Calculated properties

r²SCAN+rVV10 run on β-Si₃N₄(0001) with respective NH₂ and NH surface densities of 6.0 and 6.0 nm⁻², reaction N-H* + N-Ti(NMe2)3* → (N)2Ti(NMe2)2* + HNMe2 (later ligand exchange; following N-H* + Ti(NMe2)4 → N-Ti(NMe2)3* + HNMe2; the grafted Ti is bonded to one NH of the surface), calculated in a cell of 1.50 square nanometers (remark: may be largely strain) finished: zero-point correction to the reaction energy to the separated products = -0.04 eV
harmonic transition-state theory on optB88-vdW//rev-vdW-DF2 run on the reaction AlH(CH3)2* → AlH(CH3)* + CH3* on Al-terminated θ-CuAl2(001) precovered with 3.8 (Cp) per nm², 1.83 nm² cell (remark: the same calculation in rev-vdW-DF2 missed its lab check on clean surfaces' barriers; the barrier may be far too high, as the path may not begin at the reactant's lowest pose; the saddle has no imaginary mode on a rigid slab; the surface itself rearranges; the layer rearranges into a higher form than its reference, and a lower one may exist; the search may have missed a lower arrangement of the layer) finished: log10 of the unblocked reaction probability per gas-surface encounter at 300 °C (no blocking by the layer) = -10.3
r²SCAN on HSE06 geometries run on wurtzite ZnO, pair made of a sodium-on-zinc substitution and a copper-on-zinc substitution (Na_Zn–Cu_Zn), charge 0, spin 1, about Cs symmetry, nucleus: Zn with 4 O at 1.95 to 2.04 Å, 3.23 Å from the atom with the most spin, mean of 2 alike (remark: the isotropic part lacks core polarization) finished: a_iso(⁶⁷Zn) = -4.16 MHz, axial component (A∥ − A_iso)/2 of the ⁶⁷Zn hyperfine tensor = -0.69 MHz
HSE06 ΔSCF on r²SCAN geometries run on amorphous Ga-Zn-O with Ga:Zn = 2:1, Zn atom (neighbours O at 1.94, 1.94, 1.99 and 2.03 Å; nearest metal Ga at 2.93 Å), defect-free, melt-quenched sample 3 (remark: not checked against measurements; a learned potential made the glass) finished: Zn 2p XPS binding energy shift vs. the mean over Zn atoms in the defect-free film = -0.30 eV
HSE06 run on Ga replacing Al near the interface of an amorphous Al₂O₃ layer on amorphous InGaZn₄O₇, z = 1.8 Å into a-Al₂O₃ (z = 0 at interface 2), bonding neighbors: 5 O (remark: one site in one model) finished: total spin moment in charge state +2 = 0.00 μ_B, shortest bond distance from the Ga atom, to a neighbouring O, charge state +2 = 1.826 Å, intrinsic atomic orbital (IAO) partial charge of Ga in charge state +2 = 1.10 e
HSE06 on r²SCAN+rVV10 geometries run on polar orthorhombic (Pca21) HfO₂ with Be on 3.12% of the cation sites and compensating vacancies on 1.56% of the O sites, (111) film under -2% biaxial strain, one quasirandom Hf₃₁BeO₆₃ supercell, lowest of the unconstrained polarization-reversal paths found, 32 f.u. reversed finished: theoretical electronic band gap (at the transition state) = 5.2 eV
r²SCAN run on S at the Σ13 (31-40)[0001] symmetric tilt grain boundary in hcp Ru, most stable site, one solute atom per 0.83 nm² finished: shortest S-Ru distance from the solute = 2.35 Å, QTAIM charge of the S solute = -0.65 e, Voronoi atomic volume of segregated S = 13.1 Å³
ωB97M-V/SMD//B3LYP-D4 run on wet-chemical oxidation by aqueous HO₂⁻ of the Si-H bond in SiH(OH)₂-H, 1 M etchant, +3 explicit H2O, multi-step oxidation (remark: this method missed its lab check; probably too high, as this functional overestimates saddles with a long O-O bond) finished: ΔG‡ at 25 °C (maximum rise in G from the reactants or any prior minimum) = 65.1 kJ mol⁻¹, common logarithm of the transition-state theory (TST) rate per bond per second in 1 molar etchant at 25 °C = 1.4, log k_2 (Eyring, per bond, k_2 in M⁻¹ s⁻¹, 25 °C, infinite dilution) = 3.4
HISS run on Si₄O₅N₂ on a Si(001) substrate, Si dangling bond (backed by three Si, a model of the Pb1 centre) with As in place of the Si near the interface, distance from interface 2 into the Si: 1.1 Å (remark: one site in one model; not checked against measurements) finished: passivation reaction energy (negative if exothermic) exchanging atoms with grey As and Si (Fermi level at mid-gap of Si) = -1.49 eV
HSE06 run on H at an interstitial site in low-density amorphous InGaZnO₄, ρ = 5.53 g cm⁻³ (remark: a learned potential made the glass; not checked against measurements; in r2SCAN it would probably ionise first at some sites) finished: spread (1σ) over sites in the smallest single-hop diffusion barrier of H among the cations, charge state -1 = 0.33 eV
PBEsol with a finer k-mesh on r²SCAN+rVV10 geometries run on ferroelectric Pca2_1 Hf₀.₅Zr₀.₅O₂(001) film sandwiched between Mo(110) electrodes under short-circuit conditions, 8 cation planes thick, ordered alloy, bcc Mo strained to the oxide's in-plane lattice, abrupt single-domain model, P relative to fluorite (cubic), top Mo electrode with its interface plane replaced by Nb (remark: not checked against measurements) finished: net energy change on reversing the polarization from down to up = 0.37 J/m^2
TASK run on interstitial oxygen close to the interface of SiO₂ with the (001) face of silicon (model 3), 0.1 Å into Si from interface 1, 2 Si bonds at q = 0, 2 Si bonds at q = -2 (remark: one site in one model; one charge is only metastable; its rebonding leaves an atom further out short of a bond; the same calculation in HSE06 missed its lab check) finished: (0/-1) charge transition level above the Si VBM = 3.80 eV, (0/-2) charge transition level above the Si VBM = 2.37 eV
r²SCAN run on Ti₅Si₃ (titanium silicide) in P6₃/mcm, Mn₅Si₃ prototype, [21̄1̄0] tensile loading, all other stresses zero (remark: run without spin, though a magnetic state lies lower at the highest stress) finished: true stress at 15% elongation = 26.0 GPa, true stress at 17.5% elongation = 27.9 GPa, true stress at 20% elongation = 28.9 GPa, true stress at 22.5% elongation = 28.2 GPa
optB86b-vdW on r²SCAN geometries run on Nb4N3 in I4/mmm, V migration by the vacancy mechanism, on Nb's site, paired with a vacancy of Nb finished: local magnetic moment on V in the transition state = 0 μ_B
LC-ωPBE-D3(BJ)/SMD//B3LYP-D4 run on Ge-Si bond breaking by H2O in the water-solvated Ge(SiH₃)(OH)₂-SiH₃ cluster model of SiGe, 1 extra explicit H2O, pure water with no added etchant, direct, adduct-free (remark: this method missed its lab check; ωB97M-V's barriers for Ge and SiGe are far above those from measured etch rates) finished: ΔG‡ at 25 °C (maximum rise in G from the reactants or any prior minimum) = 178.0 kJ mol⁻¹, log10 of the reaction rate per bond in 1/s from the Eyring equation for pure water at 25 °C = -18.4
ωB97M-V//ωB97X-D3(BJ) run on gas-phase dissociation ZrCl3(hmds)⁻ → ZrCl2(hmds) + Cl⁻, hmds: bis(trimethylsilyl)amido (remark: not checked against measurements) finished: dissociation energy at 0 K = 2.75 eV
PBE0-D3(BJ)/SMD//B3LYP-D4 run on the aqueous oxidation of the Ga-N bond of GaCl2(H2O)-NH2 (a cluster model of GaN) by Br2, 3 further explicit waters, etchant at 1 mol/L, multistep oxidation (remark: this method missed its lab check; the change with temperature is unreliable; a lower path may exist; rough, as its top isn't a saddle; the metal has fewer neighbors than in many solids, so may react far more easily than its film; the metal may hold too few waters; ωB97M-V's barriers on metals are below measured ones) finished: common logarithm of the transition-state theory (TST) rate per bond per second in 1 molar etchant at 80 °C = -1.4
LAK ΔSCF on r²SCAN geometries run on a-In–Ga–Zn–O with cation ratio In:Ga:Zn = 3:2:1, nearest metal to an H on metal at interstitial H (charge -1) (remark: not checked against measurements; a learned potential made the glass; some sites include a lasting rearrangement of the glass; most sites probably have a lower form) finished: 1σ spread of the Ga 2p core-level binding-energy shift over 9 sites where that atom is Ga = 0.14 eV, 1σ spread of the Zn 2p core-level binding-energy shift over 7 sites where that atom is Zn = 0.20 eV
r²SCAN on HSE06 geometries run on m-HfO₂, pair made of a scandium-on-hafnium substitution and a fluorine-on-oxygen substitution (Sc_Hf–F_O), charge -1, spin 1/2, on the O site with 3 Hf at a mean 2.08 Å, about C1 symmetry, nucleus: F with 1 Sc at 2.19 Å and 2 Hf at 2.19 to 2.23 Å, part of the defect, 2.19 Å from the atom with the most spin finished: net spin within the atom's Voronoi cell = 0.009 electrons
PBE0-D3(BJ)//ωB97X-D3(BJ) run on reactant complex (RC) for the ligand-exchange reaction HfH₂I₂ + SiH₄ → HfH₃I + SiH₃I in the gas phase, spin multiplicity 1 (remark: not checked against measurements) finished: H − H(separated reactants) at 298 K = -44.4 kJ mol⁻¹
PBEsol run on Ba-substituted Pbca Hf₀.₅Zr₀.₅O₂ (antipolar orthorhombic), Ba/(all cations) = 6.25%, compensating O vacancy site fraction = 3.12%, in-plane lattice fixed to the polar phase's (111) plane at +2% biaxial strain, most stable orientation of this phase, one Hf₁₅Zr₁₅Ba₂O₆₂ special quasirandom structure (remark: not checked against measurements; the polar phase is strongly distorted) finished: energy referenced to the polar Pca21 film = -6.3 meV per formula unit
HISS run on zinc-blende GaP in F-43m, Cu on Ga's site, net spin 2 μB at charge 0 and 1 μB at charge -1 (remark: such values missed their lab check) finished: E_em for electron capture at q = 0 (vertical, if radiative) = 2.01 eV, vertical optical transition energy for electron ionization at q = -1 = 2.29 eV, vertical transition energy for radiative hole capture, initial charge state -1 = 0.25 eV, vertical photoionization energy for hole emission from charge state 0 = 0.53 eV
HISS run on an O vacancy in amorphous In-Sn oxide (In:Sn = 5:1), 18 sampled sites that can trap electrons, Fermi level at the conduction band minimum (remark: a learned potential made the glass; not checked against measurements) finished: percentage of sites whose stable charge state is +2 = 94 %, percentage of sites whose stable charge state is 0 = 6 %
PBEsol on HSE06 geometries run on α-quartz SiO₂, pair made of sodium at an interstitial site and an aluminum-on-silicon substitution (Naᵢ–Al_Si), q = +1, S = 1/2, approximately C1 symmetry (remark: HSE06, which gave the structure, may spread the hole too far) finished: net unpaired spin on all aluminum atoms combined = -0.01 electrons, net unpaired spin on all sodium atoms combined = 0.00 electrons, net unpaired spin on all oxygen atoms combined = 1.02 electrons, net unpaired spin on all silicon atoms combined = -0.01 electrons
r²SCAN run on amorphous Ga-Zn-O with Ga:Zn = 1:5, Zn atom (bonded to 3 O; to 4 O without the defect; 2.25 Å from the defect) at an O vacancy holding two H (charge +2; as one H on metal and a hydroxyl; the missing O was bonded to 4 Zn; nearest metals Zn at 1.9 Å, Zn at 1.9 Å, Zn at 2.3 Å, Zn at 2.9 Å and Zn at 3.1 Å) (remark: not checked against measurements; a learned potential made the glass; without the cell's charged background, about 0.2 eV higher per unit of positive charge; with the core hole its sign may differ) finished: initial-state Zn 1s core-level binding energy shift relative to the Zn average in the defect-free film = 0.67 eV, defect-induced initial-state shift in the Zn 1s binding energy of the same atom = 0.95 eV
PBEsol ΔSCF on r²SCAN+rVV10 geometries run on bare GaN(10-10), surface Ga atom (bonded to 3 N, and to O of the adsorbate; 0.1 Å below the adsorbate-free surface's top heavy atom) beside intact adsorbed MeOH, coverage 1.01 per nm² (remark: its lab check passed, but had no case like this; at best metastable, as a reacted form is lower) finished: XPS chemical shift of Ga 2p3/2 from the substrate component = 0.48 eV
r²SCAN run on nitrogen vacancy with an added hydrogen atom near the interface of Si₃N₄ deposited on the polar faces of Al₀.₂₅Ga₀.₇₅N, 1.4 Å from the N-face Al₀.₂₅Ga₀.₇₅N (0001̄) interface (interface 2) into the amorphous Si₃N₄ (remark: one site in one model; the defect moves or rebonds away from this site; not checked against measurements) finished: H binding energy, E_F at the bottom of the Al₀.₂₅Ga₀.₇₅N conduction band, reference interstitial H 5.7 Å into amorphous Si₃N₄, positive when bound = -0.22 eV
rev-vdW-DF2 run on Re(0001) (clean surface), ordered monolayer of the thiol C10H5F17S (R-SH → RS* + ½ H2, R = 1H,1H,2H,2H-perfluorodecyl), areal density 2.54 nm⁻², 1-molecule supercell (remark: this kind of calculation missed its lab check) finished: d_SAM (top uncoated-surface atom to top adsorbate atom, excl. H) = 11.5 Å
r²SCAN run on O-site F in amorphous Ga-Zn mixed oxide ([Ga]:[Zn] = 5:1), on a host O site, original nearest neighbours Ga (1.84 Å), Ga (1.86 Å) and Zn (2.03 Å) (remark: a learned potential made the glass; not checked against measurements; one site in one model; one of its charges may have a lower form; the ion has left its site, so it's more like an interstitial near a neutral vacancy; it settled at another place or with other bonds) finished: (+/-) charge transition level below the CBM = -0.20 eV
RPBE//rev-vdW-DF2 run on adsorbed cyclo[C(CH₂)CCHCHCH] on Al-terminated ZrAl₃(110) in the D0₂₃ structure (remark: the same calculation in rev-vdW-DF2 missed its lab check) finished: reaction energy of formation from gaseous CH₄ and gaseous H₂ = 8.19 eV
HSE06 run on 4H-SiC in P63mc, Ga on Si's site next to S on C's site, 4H polytype, charge 0, spin 1/2, on the hexagonal site of C and the hexagonal site of Si, about C1 symmetry, nucleus: S with 3 Si at 2.16 to 2.19 Å and 1 Ga at 2.28 Å, part of the defect, 2.19 Å from the atom with the most spin (remark: may not be the lowest state of this charge; the cell is far too small for this state; sensitive to the k-mesh; the isotropic part lacks core polarization) finished: ³³S hfcc a_iso = 62.4 MHz, anisotropic ³³S hyperfine parameter b (A∥ = a + 2b) = 1.59 MHz
ωB97M-V/C-PCM//B3LYP-D4 run on hydrolytic scission of the Si–O linkage of Si(NH₂)₂(OH)-OSiH₃, a molecular model of silicon oxynitride, facilitated by H₃PO₄ in aqueous medium, explicit solvation by 3 further H2O, 1 mol dm⁻³ etchant, by an associative mechanism (remark: this method missed its lab check; probably overstates the barrier, as another protonated group would leave first) finished: ΔG‡ at 25 °C (maximum rise in G from the reactants or any prior minimum) = 61.1 kJ mol⁻¹, common logarithm of the transition-state theory (TST) rate per bond per second in 1 molar etchant at 25 °C = 2.1